We ran PBEsol on bct Sn in I4/mmm (-2.4% biaxial strain in the (110) plane) and found that its DOS within ~0.2 eV of E<sub>F</sub> is 0.524 states/eV per atom, its average v<sub>F</sub> is 15.47 10⁵ m/s and its avg. in-plane stress (+ = tension) is -1.413 GPa.

When TaNbN2 in C2/m (+3% shear strain between [001] and [010]) is calculated with PBE, the DOS within ~0.2 eV of E<sub>F</sub> is 0.356 states/eV per atom, the E<sub>strain</sub> is 4.738 meV/atom and the stress in shear is 4.621 GPa.

When tetragonal NdPd₂Si₂ in No. 139 ((001) biaxial strain, ε = +0.8%) is calculated with PBEsol, the DOS within ~0.2 eV of E<sub>F</sub> is 1.402 states/eV per atom, the spin polarization near the Fermi level is 55.40 %, the maximum atom-resolved spin moment is 2.993 Bohr magnetons, the E<sub>strain</sub> is 0.727 meV/atom and the avg. in-plane stress (+ = tension) is 1.074 GPa.

We ran rSCAN on TiHfC2 in R-3m and found that its DOS within ~0.2 eV of E<sub>F</sub> is 0.129 states/eV per atom.